Calculated properties

At the MACE-MPA-0 (machine-learned potential) level, In2PAs in P3m1 shows an enthalpy of formation of -0.24 eV atom⁻¹.

According to rev-vdW-DF2, a sheet of VOCl in Pmmn (2 layers) has a work function φ of 5.37 eV.

According to GGA-PBE, ScNi2Si2 in I4/mmm has a V/N of 14.0 Å³ per atom.

According to PBE+D3(BJ), a freestanding sheet of Bi2InSbTe6 in Pm (2L) (remark: doubtful) has an electron affinity χ of 4.77 eV.

According to MS2, a neutral tungsten vacancy defect (VW) (next to 6 S) in tungsten sulfoselenide in P-3m1 (36-atom cell, chemical potentials of the pure elements) (remark: doubtful: it includes the strain energy of another functional's geometry) has an energy of formation of 5.90 eV.

According to DFT-LDA, TaNb in Pm-3m has a calculated band gap Eg of 0.00 eV.

According to B3LYP, Sn2S3Se in P2/m has a calculated largest gap near EF of 1.941 eV and a calculated gap between the highest occupied and lowest unoccupied levels of 1.941 eV.

At the GGA-PBEsol level, Sc3In3Ga2BAl3N12 in P3 shows a calculated band gap Eg of 1.28 eV.

According to SevenNet-0 (machine-learned potential), the (110) surface plane of chalcopyrite zinc silicon phosphide (13.4 Å thin film) has a surface energy per unit area of 0.63 J/m2.

At the rVV10 level, a freestanding sheet of boron nitride in P-6m2 (3L) shows an avg. NN distance rNN of 1.456 Å, a vertical distance between the top and bottom atoms of 6.657 Å and a mean interlayer distance of 3.328 Å.

At the PET-OMat-S (machine-learned potential) level, ScBC in P63/mmc shows an enthalpy of formation of -0.63 eV atom⁻¹.

At the rev-vdW-DF2 level, a freestanding sheet of NiTiCl6 in R3 (2L) shows an electron affinity χ of 5.83 eV.

According to PBEsol+D3(BJ), InGaSe2 in P-3m1 has a harmonic average of the effective mass of holes over crystal directions of 0.112 m_0.

According to GGA-PBE, the (11-20) surface plane of WC-type niobium mononitride (5.9 Å thin film) has a N(E) within ~0.2 eV of EF of 0.614 states/eV per atom.

At the PBE+D3(BJ) level, a freestanding sheet of CuSnO2 in P4mm (2L) shows a cleavage energy Ecl of 0.39 J/m2.

According to SevenNet-0 (machine-learned potential), F substituting for O (3-fold site) in Zr3TiO8 in Fmm2 (1 in 16) has a substitution energy E_sub of -0.12 eV.

According to optB88-vdW, the (100) surface plane of Na6PbO5 in I4mm (11.7 Å thin film) has a calculated band gap Eg of 0.16 eV.

According to r2SCAN meta-GGA, alpha-quartz germanium oxide (remark: doubtful: it includes the strain energy of another functional's geometry) has an enthalpy of formation of -1.78 eV atom⁻¹. Experimentally, GeO2 (P3221) has a formation enthalpy of -540.1 kJ/mol, or -1.8658 eV/atom (quartz form, 298 K).

According to r2SCAN meta-GGA, a neutral chlorine vacancy defect (VCl) (next to 1 Ge and 1 Hg) in Cs2HgGeCl6 in Amm2 (30-atom cell, chemical potentials of the pure elements) (remark: doubtful: it includes the strain energy of another functional's geometry) has an energy of formation of 1.92 eV.

According to GGA-PBEsol, a neutral magnesium-on-zinc antisite defect (MgZn) (site 3 of 3) in Mg2Zn3S5 in Cm (30-atom cell, chemical potentials of the pure elements) has an energy of formation of -1.18 eV.

At the GGA-PBEsol level, Sr6Ca5La3 in Pm shows a calculated band gap Eg of 0.00 eV.

According to GGA-PBEsol, a substitutional sulfur impurity at the nitrogen site (SN) in NbZrN2 in P-6m2 (1/18 substitution) has a N(E) within ~0.4 eV of EF of 0.381 states/eV per atom.

According to r2SCAN meta-GGA, the (010) surface plane of SnIn in C2/m (6.7 Å thin film) (remark: doubtful) has a N(E) within ~0.2 eV of EF of 0.437 states/eV per atom.

According to GGA-PBE, LuReNiAl in F-43m has a N(E) within ~0.2 eV of EF of 0.793 states/eV per atom and a Fermi-surface average of vF of 4.022 10⁵ m/s.

According to SevenNet-l3i5+D3(BJ) (machine-learned potential), a neutral fluorine vacancy defect (VF) in cubic barium fluoride in Fm-3m (24-atom supercell, Ba-rich conditions) has an energy of formation of -0.31 eV.

According to PBE+D3(BJ), a substitutional phosphorus impurity at the selenium site (PSe) (next to 3 Pt) in SnPtSe4 in P-3m1 (1/16 substitution) has a N(E) within ~0.4 eV of EF of 0.254 states/eV per atom.

At the AM05 level, the (11-20) surface plane of PtAgCu3 in R3m (5.5 Å thin film) shows a work function φ of 4.24 eV.

According to r2SCAN meta-GGA, the (001) surface plane of diamond cubic silicon (6.8 Å thick hydrogen-passivated film) has an electron affinity χ of 3.56 eV.

According to GGA-PBEsol, the (11-20) surface plane of Ga2AlPAs2 in P3m1 (5.9 Å thin film) has an ionization potential of 5.25 eV.

At the PET-OMat-S+D3(BJ) (machine-learned potential) level, Cd4S2SeTe in Cm shows a Voigt–Reuss–Hill shear modulus of 13.50 GPa, a VRH Young's modulus of 37.13 GPa, a Voigt-Reuss-Hill Poisson ratio ν_VRH of 0.376, a longitudinal wave velocity of the polycrystalline aggregate of 3.579 km/s, a polycrystalline transverse sound velocity of 1.598 km/s and a Debye temperature ΘD from the average sound velocity of 176.2 K.

According to GGA-PBEsol, a substitutional silicon impurity at the phosphorus site (SiP) in As3P in R-3m (1/8 substitution) has an a of 7.403 Å, a unit-cell parameter c of 9.979 Å, a mean dopant-site bond length (CN = 3) of 2.463 Å and a relative change in mean atomic volume of -1.032 %.

At the SevenNet-0 (machine-learned potential) level, Ti2TaVO8 in P1 shows a V/N of 11.2 Å³ per atom.